Calculated properties

* Ba2Pt3AgGe4 (P-4m2): r2SCAN states at the Fermi level per eV per atom of its element (Ba 5d) 0.50, states at the Fermi level per eV per atom of its element (Pt 5d) 0.32, states at the Fermi level per eV per atom of its element (Ag 4d) 0.11, states at the Fermi level per eV per atom of its element (Ge 4s) 0.042, states at the Fermi level per eV per atom of its element (Ge 4p) 0.58
* Mg4PtZn3 (P4/mmm): r2SCAN (remark: elastically unstable) density 6.02 g/cm³
* Ba4PdCu (P2/m): r2SCAN+rVV10 electrons per atom (filled shells, Ba 5p) 6.0, band centre from the Fermi level (filled shells, Ba 5p) -14.39 eV, electrons per atom (filled shells, Pd 4d) 9.7, band centre from the Fermi level (filled shells, Pd 4d) -3.07 eV, electrons per atom (filled shells, Cu 3d) 9.9, band centre from the Fermi level (filled shells, Cu 3d) -3.08 eV
* Zr5VRu4 (P4/mmm): r2SCAN net magnetic moment 0.00 μB per atom
* LaY6In (P4/mmm): r2SCAN formation energy -0.11 eV per atom
* Na2HgPb (F-43m): r2SCAN formation energy -0.25 eV per atom
* CsLaVSe4 (P2_1/m): r2SCAN+rVV10 mean Bader charge (Cs) 0.82 e, mean Bader charge (La) 1.85 e, mean Bader charge (V) 1.39 e, mean Bader charge (Se) -1.01 e
* Ba3MgRu2O9 (P6_3/mmc): r2SCAN (remark: With all its spins parallel, the crystal lies 276 meV per spin above this order in r2SCAN, which is far more than in the model. So its spins don't follow the model, and none of these values can be relied on) mean spins with what they induce (Ru) 2.75 μB